Simulation summary

We ran DFT (r2SCAN) on the 9 non-hydroxyl O atoms (those within 4 Å of the defect) at interstitial H (charge -1; as a hydroxyl; nearest metals In at 2.5 Å, Ga at 2.7 Å, In at 2.8 Å, In at 2.8 Å and In at 3.1 Å) in amorphous In-Ga mixed oxide with a molar In-to-Ga ratio of 3:1 (remark: not checked against measurements; a learned potential made the glass; metals trap two of the electrons, and in HSE06 such forms are almost never as stable as charge +1; without the cell's charged background, about 0.2 eV higher per unit of positive charge) and found that its mean initial-state O 1s binding-energy shift (relative to the same atoms without the defect) is -0.01 eV. When a Co atom occupying an In lattice site in tetragonal ordered In0.5Al0.5P [P-4m2] is calculated with hybrid DFT (HSE06) (remark: this method missed its lab check), the highest stable charge is 0.00 e and the lowest stable charge is -1 e. We ran ωB97M-V//ωB97X-D3(BJ) on the gas-phase ligand exchange Sn(CH3)4 + Si(CH3)3(N(CH3)2) → Sn(N(CH3)2)(CH3)3 + Si(CH3)4 (remark: not checked against measurements) and found that its activation enthalpy at 298 K (from separated reactants, singlet path) is 199.6 kJ/mol. When the gas-phase proton-transfer reaction Hf(OH)Cl3 + H2O → Hf(OH)2Cl2 + HCl is calculated with ωB97X-D3(BJ), the Hf-O distance (new bond in the first product) is 1.90 Å, the Hf-O Mayer bond order (new bond in the first product) is 1.09, the Hirshfeld charge on the Hf in the first product is 0.78 e, the H-Cl distance (new bond in the second product) is 1.28 Å and the H-Cl Mayer bond order (new bond in the second product) is 0.99.